First-principles data

Formula  Space group  System  Method  Remark  Substitution energy [eV]
Sr2Au3Zn4Al  C222  Ag substituting for Au (5-fold site), 1 in 9  optB88-vdW  doubtful: it includes the strain energy of another functional's geometry  0.95
Pd2Sn3Y3  P31m  substitutional Co impurity at the Pd site (CoPd), 1 out of 6  r2SCAN  -  1.80
2H-WS2  P63/mmc  La substituting for W, 1 in 8  MACE-MPA-0+D3(BJ) (machine-learned potential)  -  1.76
Ruddlesden-Popper Ba2ZrO4  I4/mmm  In substituting for Zr, 1 in 5  HSE06  -  8.42
AlGa4Ir  I4/mcm  substitutional Si impurity at the Ga site (SiGa), 1 out of 16  r²SCAN+D3(BJ)-ATM  doubtful: it includes the strain energy of another functional's geometry  0.04
O8V2Zn3  Cmce  substitutional Te impurity at the Zn site (Te_Zn) (site 1 of 2), 1 out of 6  r2SCAN  doubtful  4.97
Cr2Ir  Fd-3m  Sb substituting for Cr, 1 in 16  vdW-DF-cx  doubtful: it includes the strain energy of another functional's geometry  2.48
Cs2Li2ZrSe4  C222  As substituting for Se, 1 in 16  HSE06  -  2.65
GeVZr  I4/mmm  substitutional Ti impurity at the vanadium site (Ti_V), 1 out of 10  PBEsol  -  -0.27
Al2CMo3  P4132  substitutional Mn impurity at the Mo site (MnMo), 1 out of 12  PBEsol  -  0.03
O7TaY3  Cmcm  substitutional Hf impurity at the Y site (HfY) (8-fold site), 1 out of 12  r²SCAN+D3(BJ)-ATM  doubtful: it includes the strain energy of another functional's geometry  2.72
AuIn2Sc3  P4/mmm  substitutional Sn impurity at the In site (SnIn), 1 out of 8  MS-B86bl  doubtful: it includes the strain energy of another functional's geometry  -0.24
Al4Cu3La2Pt  P-4m2  substitutional Tl impurity at the Al site (TlAl) (site 2 of 3), 1 out of 16  rev-vdW-DF2  doubtful: it includes the strain energy of another functional's geometry  0.87
Cs3GaP2  P21/c  substitutional Si impurity at the Ga site (SiGa) (site 1 of 2), 1 out of 8  PBEsol  -  0.39
AuCrPt6  P4/mmm  substitutional Ga impurity at the Au site (GaAu), 1 out of 4  SevenNet-0 (machine-learned potential)  -  -1.69
InNTi2 MAX phase  -  substitutional Mg impurity at the In site (MgIn), 1 out of 8  r2SCAN  -  0.33
Ti3NbAl2C2  P3m1  Zr substituting for Nb, 1 in 4  r2SCAN  -  0.16
ZnIn3AsSe4  P1  Cd substituting for In (site 2 of 3), 1 in 12  PBEsol  -  1.00
sudovikovite (PtSe2)  -  substitutional In impurity at the Pt site (InPt), 1 out of 9  r²SCAN+D3(BJ)  -  0.18
ScRhNiSi3  C2/m  Ga substituting for Si (3-fold site), 1 in 24  PBEsol  -  0.34
I2O8U  P21/c  substitutional P impurity at the O site (PO) (site 2 of 4), 1 out of 32  r2SCAN  -  6.30
Al3Pt2  P-3m1  substitutional W impurity at the Pt site (WPt), 1 out of 18  HSE06  doubtful: it includes the strain energy of another functional's geometry  5.22
Mo2V2S3Se5  Pm  Ta substituting for V (site 2 of 2), 1 in 4  HSE06+D3(BJ)  doubtful: it includes the strain energy of another functional's geometry  -0.50
Cd2HgSe3  Imm2  substitutional As impurity at the Hg site (AsHg), 1 out of 5  rev-vdW-DF2  doubtful: it includes the strain energy of another functional's geometry  1.46